Simulation summary

- TaHPo2 in R3m: r2SCAN+rVV10 shifted to the HSE06 gap n(E ⊥ c) at 589 nm 4.76, n (E ∥ c, λ = 589 nm) 4.34
- C₁₆H₂₄CoN₆O₁₂ in P-1: r2SCAN+rVV10 average spin moment per Co atom including induced moments 3 μB
- AlTe₄Zn₂ in P-42m: r2SCAN+rVV10 perceptual lightness L* 48, CIE 1976 a* coordinate -2, CIELAB yellow-blue coordinate b* -13, colour coordinate C* (CIELAB) 13
- Cs6Au2O in P21/c: DFT (r2SCAN) E_form -0.54 eV atom⁻¹
- LaCuAuSn2 in P4/nmm: DFT (r2SCAN) shortest Cu–Sn bond length 2.52 Å, shortest Au–Sn bond length 2.76 Å, shortest La–Sn bond length 3.46 Å
- Sr₂CoCmO₆ in P-1: hybrid DFT (HSE06) calculated min. direct gap 1.35 eV
- NiO₃Ti in P1: r2SCAN+U C11 342 GPa, C12 135 GPa, C13 156 GPa, C22 295 GPa, C23 125 GPa, C33 334 GPa
- CuFeMnTe₃ in P2₁/m: r2SCAN+rVV10 Mn quadrupolar coupling constant C_Q (absolute value) 12.5 MHz, highest Mn NQR frequency 3.73 MHz, V_zz at the Fe nucleus -2.01 ×10²¹ V/m², EFG asymmetry parameter η at the Fe site 0.71